Simulation summary

LDA predicts that FeAgO4 (space group I-4) (+1.6% isotropic strain within the (100) plane) has a magnetic moment per atom of 0.15 Bohr magnetons per atom.

HSE06 predicts that MnRuBr6 (space group C2/m) (-2.4% isotropic strain within the (010) plane) has a magnetic moment per atom of 0.87 Bohr magnetons per atom.

r2SCAN predicts that TiCo2Sn (space group P4/mmm) has a magnetic moment per atom of 0.51 Bohr magnetons per atom. As measured, TiCo2Sn (Heusler, L2_1, Fm-3m) has a saturation moment per atom of 0.472 μB.

LDA predicts that Rb4MoS4 (space group P-43m) has a magnetic moment per atom of 0.22 Bohr magnetons per atom.

PBEsol gives TiReCo4 (space group F-43m) (at the lattice parameters of TiMnCo4) a magnetic moment per atom of 0.39 Bohr magnetons per atom.

PBEsol+SOC predicts that TiFe2Al (space group P4/mmm) (ε_biax = -2.25% in the (100) plane, all other strains zero) has a magnetic moment per atom of 0.10 Bohr magnetons per atom. Experimentally, unstrained TiFe2Al (phase not stated) has a saturation moment per atom of 0.0275 μB (4.2 K).

LDA gives Rb2VI5Br (space group I4mm) a magnetic moment per atom of 0.11 Bohr magnetons per atom.

OFR2 predicts that Ba2FePtO6 (space group Fm-3m) (+1.6% isotropic strain within the (110) plane) has a magnetic moment per atom of 0.59 Bohr magnetons per atom.